First-principles data

## GaIrMgTi (space group F4̄3m)
r²SCAN results
maximum squared thickness-shear coupling factor: 1.0 %
maximum effective transverse piezoelectric coefficient e_31,f: 0.60 C m⁻²
largest piezoelectric energy harvesting (PEH) figure of merit: 1.1 GPa

## MoSe₂Te₂W (space group P6̄m2)
r2SCAN+rVV10 and r2SCAN results
maximum squared thickness-shear coupling factor: 0.2 %
maximum effective transverse piezoelectric coefficient e_31,f: 0.19 C m⁻²
largest piezoelectric energy harvesting (PEH) figure of merit: 0.21 GPa

## BaNNbO₂ (space group P4mm)
r²SCAN results
maximum squared thickness-shear coupling factor: 20.7 %
maximum effective transverse piezoelectric coefficient e_31,f: 2.65 C m⁻²
largest piezoelectric energy harvesting (PEH) figure of merit: 28.3 GPa

## O₁₂Pr₃Sb₅ (space group I4̄3m)
r²SCAN results
maximum squared thickness-shear coupling factor: 1.0 %
maximum effective transverse piezoelectric coefficient e_31,f: 0.29 C m⁻²
largest piezoelectric energy harvesting (PEH) figure of merit: 0.47 GPa